Simulation summary

adsorbed Rh(CH₃)(PF₃)₂ on Rh(111) was studied in rev-vdW-DF2, where its q_ads (Bader) equals 0.02 e, its ΔWF on adsorption, 1.57 nm² per adsorbate equals -0.01 eV and its highest harmonic vibrational frequency of the adsorbate equals 3045 1/cm.

the gas-phase oxidative addition Ru(C2H5)Cp(CO) + CH4 → RuH(C2H5)(CH3)Cp(CO) was studied in transition-state theory with Eckart tunneling on r²SCAN-D4//ωB97X-D3(BJ) (remark: the same calculation in ωB97M-V missed its lab check on rates; a lower saddle may exist; may be far slower at low pressure), where its decadic logarithm of the reaction rate constant in cm³ per molecule per second at 100 °C in the high-pressure limit equals -22.1, its decadic logarithm of the reaction rate constant in cm³ per molecule per second at 200 °C in the high-pressure limit equals -20.2, its decadic logarithm of the reaction rate constant in cm³ per molecule per second at 300 °C in the high-pressure limit equals -18.9 and its decadic logarithm of the reaction rate constant in cm³ per molecule per second at 400 °C in the high-pressure limit equals -18.0.